Computed values

formula	symmetry	method	energy of mixing from InN and InP in the P63mc structure [meV/atom]
trigonal In₈P₇N	P3m1	MACE-MPA-0+D3(BJ) (machine-learned potential)	35.70